{"formula": "Cs₃InI₄", "sg": "Im3̄m", "xc": "r²SCAN+rVV10, without spin-orbit coupling, averaged at 300 K, over all directions", "average hole effective mass [m_e]": 1.16}
{"formula": "Be2GaGe2N5", "sg": "P21", "xc": "r2SCAN", "average volume per atom [Å^3/atom]": 9.6}
{"formula": "Fe₆O₇(001) surface", "sg": "C2", "xc": "r²SCAN+U+rVV10", "surface energy [J/m²]": 0.35}
{"formula": "LiMg₂AgAs₂", "sg": "I4̄2d", "xc": "r²SCAN+rVV10", "heat of formation [eV/atom]": -0.63}
{"formula": "Ca15PoS14", "sg": "P63/mmc", "xc": "HSE06", "calculated minimum direct band gap [eV]": 2.01}
{"formula": "La₅Th₃Ge₆", "sg": "P1", "xc": "r2SCAN", "magnetic moment per atom [μB/atom]": 0.00}
{"formula": "FrDySe₂", "sg": "R3̄m", "xc": "HSE06", "remark": "4f levels left out", "calculated minimum direct band gap [eV]": 2.93, "calculated E_gap with SO coupling [eV]": 2.37}
{"formula": "ZrMo2O8", "sg": "C2/c", "case": "(11-1) surface", "xc": "r2SCAN", "surface energy [J/m²]": 0.61}
{"formula": "hcp Co", "experiment": "saturation moment per atom 1.72 μB (from saturation magnetisation)", "xc": "r2SCAN", "magnetic moment per atom [μB/atom]": 1.75}
{"formula": "Cs₃BS₃", "sg": "R3̄c", "xc": "r2SCAN", "heat of formation [eV/atom]": -1.21}
{"formula": "Fe₂Cr₂O₉", "sg": "C2/c", "xc": "r²SCAN+U+rVV10", "theoretical density [g/cm³]": 2.79, "energy above the convex hull of competing phases [meV per atom]": 114}
{"formula": "CsSc₂OTe₂", "sg": "P4/mmm", "xc": "PBEsol", "compression modulus [GPa]": 41}
{"formula": "Li₄MgZr₃N₆", "sg": "R3̄m", "xc": "r2SCAN", "heat of formation [eV/atom]": -1.39}
{"formula": "Rb₂Cu₂ZrTe₄", "sg": "C222", "xc": "r²SCAN+rVV10", "theoretical density [g/cm³]": 5.32, "energy above the convex hull of competing phases [meV per atom]": -11, "cohesive energy Ec [eV/atom]": 3.75}
{"formula": "Cu₁₆Zn₈ThGe₇S₃₂", "sg": "P4̄2m", "xc": "r2SCAN", "average volume per atom [Å^3/atom]": 18.9}
{"formula": "LaY2O4", "sg": "Cmcm", "case": "(023) surface", "xc": "r2SCAN", "workfunction [eV]": 3.20}
{"formula": "Ag4PbMg2SnS8", "sg": "P-4", "xc": "r²SCAN+rVV10", "heat of formation [eV/atom]": -0.58}
{"formula": "B2 NiAl(211) surface", "sg": "Pm3̄m", "case": "no spin", "xc": "r2SCAN", "surface energy [J/m²]": 2.07}
{"formula": "Ta₄NbC₅", "sg": "I4/m", "xc": "r2SCAN", "heat of formation [eV/atom]": -0.68}
{"formula": "ZrCuGe", "sg": "Pnma", "xc": "PBEsol", "modulus of rigidity [GPa]": 80, "elastic modulus [GPa]": 204}
{"formula": "wurtzite MgTe", "sg": "P6₃mc", "experiment": "band gap 3.49 eV (β, wurtzite, direct)", "xc": "HSE06", "calculated minimum direct band gap [eV]": 3.37}
{"formula": "V₃₆Au₁₂C₂₅", "sg": "Cm", "xc": "r2SCAN", "average volume per atom [Å^3/atom]": 11.4}
{"formula": "Mg₇Ge₉O₂₄", "sg": "P1", "xc": "r2SCAN", "compression modulus [GPa]": 97}
{"formula": "Ca₂Bi₃SbO₁₂", "sg": "P312", "xc": "HSEsol", "heat of formation [eV/atom]": -1.52}
{"formula": "AgCu₂VO₄", "sg": "C2/c", "xc": "HSE06", "calculated band-gap energy [eV]": 1.85}
{"formula": "NiZr₂Te₄", "sg": "C2/m", "xc": "r2SCAN", "magnetic moment per atom [μB/atom]": 0.00}
{"formula": "BaCuSi(101̄3) surface", "sg": "P6₃/mmc", "case": "another cut", "xc": "r2SCAN", "surface energy [J/m²]": 0.81}
{"formula": "ZnSi₇AsP", "sg": "R3m", "xc": "r²SCAN+rVV10", "heat of formation [eV/atom]": -0.07}
{"formula": "Li₂Ni₂Ga₂Al(0001) surface", "sg": "R3̄m", "case": "no spin", "xc": "r2SCAN", "workfunction [eV]": 2.15}
{"formula": "Na₂B₅C₂N₃", "sg": "C222₁", "xc": "r2SCAN", "calculated band-gap energy [eV]": 1.38}
{"formula": "Sn(SeO₄)₂", "sg": "P3̄", "xc": "r²SCAN+rVV10, averaged at 300 K", "average hole effective mass [m_e]": 8.44}
{"formula": "CuAl₃₁As₃₁I", "sg": "R3m", "case": "compare: mixture", "xc": "PBEsol against the same mixture relaxed again", "ΔE vs. competing-phase mixture (PBEsol) [meV per atom]": 24}